| formula | space group | system | method | remark | result |
|---|---|---|---|---|---|
| gas-phase dissociative ionization e⁻ + AlMe3(NCMe) → AlMe3 + MeCN⁺ + 2 e⁻ | - | NCMe: acetonitrile | B2GP-PLYP-D3(BJ)//ωB97X-D3(BJ) | not checked against measurements | thermodynamic threshold energy at 0 K 12.80 eV |
| HCO adsorbed on the Ru(0001) surface | - | - | optB88-vdW//rev-vdW-DF2 | the same calculation in rev-vdW-DF2 missed its lab check; some starts fell apart, so it may be short-lived | energy of formation from CH₄(g), H₂O(g) and H₂(g) 1.13 eV |
| zincblende SiGe | - | Re on the Si site (Re_Si), an ordered alloy, charge -1, atom: Si with 4 Ge at 2.40 to 2.41 Å, 3.9 Å from the defect | PBEsol ΔSCF on r2SCAN geometries | such values missed their lab check; one k-point can split like atoms by about 0.3 eV; the frozen core may make Si's shifts 10 to 20% too large | binding-energy shift of the Si 2p photoemission peak from its position in the defect-free material -0.36 eV |
| 4H-SiC | P63mc | Ti on Si's site next to a vacancy of C, on the hexagonal site of C and the quasi-cubic site of Si, net spin 0 μB at charge +2 and 1 μB at charge +1 | r2SCAN + one-dimensional multiphonon theory with HSE06 coupling | from an extrapolated curve; other routes probably dominate; such values missed their lab check badly, and real capture can be far faster | electron trapping cross-section at 300 K, direct multiphonon mechanism, trap charge +2 before capture 4.7e-24 cm² |